{"formula": "La8PdSn2", "sg": "C2/m", "case": "(001) surface, 6.4 Å film", "xc": "PET-OMat-S (machine-learned potential)", "specific surface energy [J m-2]": 0.71}
{"formula": "Sc₄Zr", "sg": "I4/m, No. 87", "case": "(110) surface plane, 5.1 Å film", "xc": "PET-OMAD-S (machine-learned potential)", "specific surface energy [J m-2]": 1.33}
{"formula": "YFeCrSi₂", "sg": "I4̄m2, No. 119", "case": "(100) surface plane, 7.7 Å film", "xc": "r²SCAN", "remark": "doubtful", "specific surface energy [J m-2]": 2.00}
{"formula": "TiAlN₂", "sg": "R3̄m, No. 166", "case": "(112̄0) surface plane, 5.8 Å film", "xc": "GGA-PBEsol", "specific surface energy [J m-2]": 3.04}
{"formula": "MgCdZnTe₃", "sg": "Cm, No. 8", "case": "(010) surface plane, 4.5 Å film", "xc": "PET-OMat-S (machine-learned potential)", "specific surface energy [J m-2]": 0.20}
{"formula": "GaAlNP", "sg": "Pmc21", "case": "(110) surface, 15.2 Å film", "xc": "MACE-MPA-0 (machine-learned potential)", "specific surface energy [J m-2]": 0.69}
{"formula": "Pt₂Ni₅", "sg": "C2/m, No. 12", "case": "(001) surface plane, 5.7 Å film", "xc": "MEAM (force field)", "specific surface energy [J m-2]": 1.87}
{"formula": "Ba₂Pt₂Al", "sg": "R3̄m, No. 166", "case": "(101̄0) surface plane, 7.5 Å film", "xc": "HSE", "remark": "doubtful: it includes the strain energy of another functional's geometry", "specific surface energy [J m-2]": 0.71}
{"formula": "Zr₃Pd₂Al", "sg": "P4/mmm, No. 123", "case": "(101) surface plane, 11.7 Å film", "xc": "r²SCAN", "remark": "doubtful: it includes the strain energy of another functional's geometry", "specific surface energy [J m-2]": 1.84}
{"formula": "CsSmS₂", "sg": "R3̄m, No. 166", "case": "(112̄0) surface plane, 6.2 Å film", "xc": "CHGNet 0.3.0 (machine-learned potential)", "specific surface energy [J m-2]": 0.44}
{"formula": "Ba₂CaNbO₆", "sg": "C2/m, No. 12", "case": "(010) surface plane, 8.9 Å film", "xc": "MACE-MPA-0 (machine-learned potential)", "specific surface energy [J m-2]": 0.85}
{"formula": "Ti₈Si", "sg": "I4/mmm, No. 139", "case": "(100) surface plane, 12.9 Å film", "xc": "WC", "remark": "doubtful: it includes the strain energy of another functional's geometry", "specific surface energy [J m-2]": 2.31}
{"formula": "CdHg₂S₂Se", "sg": "Cmc2₁, No. 36", "case": "(010) surface plane, 7.3 Å film", "xc": "SG4", "remark": "doubtful: it includes the strain energy of another functional's geometry", "specific surface energy [J m-2]": 0.19}
{"formula": "chalcopyrite Ga₂AsSb", "case": "(110) surface plane, 6.3 Å film", "xc": "r²SCAN", "specific surface energy [J m-2]": 0.66}
{"formula": "WMoC", "sg": "P3̄m1, No. 164", "case": "(101̄0) surface plane, 5.3 Å film", "xc": "GGA-PBEsol", "specific surface energy [J m-2]": 3.30}
{"formula": "MgLaZnIn2", "sg": "I-4m2", "case": "(100) surface, 9.0 Å film", "xc": "r2SCAN+rVV10", "specific surface energy [J m-2]": 1.17}